Calculated properties

At the DFT (r2SCAN) level, In in place of Si at the interface of C54-TiSi2(010) on Si(001) (0.67×10¹⁴ per cm²) (remark: the contact is strongly strained; the reference site may not be converged; an idealized interface; this method failed its lab check) shows a solute segregation energy ΔE_seg referenced to a bulk-like site in Si of -1.56 eV and a dopant segregation energy, C54 TiSi2 bulk to interface of -1.41 eV.
According to DFT (r2SCAN), Al-doped WSi2(110)/Si(001) interface (Al on Si site) (0.56×10¹⁴ per cm²) (remark: an idealized interface; this method failed its lab check) has a solute segregation energy ΔE_seg referenced to a bulk-like site in Si of -1.40 eV, an interfacial segregation energy relative to bulk WSi2 of -0.36 eV and a change in the conduction-band Schottky barrier with dopant segregation (doped − undoped) of -0.02 eV.
At the hybrid DFT (HSE06) level, CoSi2/Si(001) contact with the sevenfold interface structure and B dopant atoms on interfacial Si sites (1.69×10¹⁴ per cm²) (remark: another sort of site lies lower; the contact is strongly strained; the reference site may not be converged; an idealized interface; the same calculation in r2SCAN failed its lab check) shows a solute segregation energy ΔE_seg referenced to a bulk-like site in Si of -0.48 eV, an interfacial segregation energy relative to bulk CoSi2 of -1.21 eV and a site energy inside CoSi2 with respect to that inside Si of 0.74 eV.
According to hybrid DFT (HSE06), Sb in place of N at the interface of AlN on GaN(0001) (2.85×10¹⁴ per cm²) has an interfacial segregation energy relative to bulk GaN of 0.00 eV, an interfacial segregation energy relative to bulk AlN of -1.85 eV and a solute energy within AlN referenced to that within GaN of 1.85 eV.